Calculated properties

[r2SCAN shifted to the HSE06 gap] Pt2SrS4 (P2_1/m): refractive index at 589 nm (nearly perpendicular to the ab plane) = 3.03, refractive index at 589 nm (along b) = 3.20, refractive index at 589 nm (at 7° from a) = 3.42
[r2SCAN+rVV10 shifted to the HSE06 gap] SnSrOSe (Pnma): refractive index at 589 nm (along a) = 2.76, refractive index at 589 nm (along b) = 3.07, refractive index at 589 nm (along c) = 2.77
[r2SCAN+rVV10 shifted to the HSE06 gap] GaYRb2Br6 (P2_1/c): refractive index at 589 nm (at 15° from a) = 1.91, refractive index at 589 nm (at 48° from c) = 1.93, refractive index at 589 nm (along b) = 1.94
[r2SCAN shifted to the HSE06 gap] lead fluorapatite (Pb5P3O12F): refractive index at 589 nm (across c) = 1.99, refractive index at 589 nm (along c) = 1.98
[r2SCAN+rVV10 shifted to the HSE06 gap] C10H14AgNO6S (P2_1): refractive index at 589 nm (along b) = 1.83, refractive index at 589 nm (at 30° from c) = 1.87, refractive index at 589 nm (at 59° from a) = 2.04
[r2SCAN+rVV10 shifted to the HSE06 gap] BiCa3As (Pmmn): refractive index at 589 nm (along a) = 3.80, refractive index at 589 nm (along b) = 3.93, refractive index at 589 nm (along c) = 4.44
[r2SCAN shifted to the HSE06 gap] CrOSe (C2/m): refractive index at 589 nm (along c) = 2.80, refractive index at 589 nm (along b) = 3.51, refractive index at 589 nm (perpendicular to the bc plane) = 3.82
[r2SCAN shifted to the HSE06 gap] Bi2TlO4Br (P4/mmm): refractive index at 589 nm (across c) = 2.51, refractive index at 589 nm (along c) = 2.40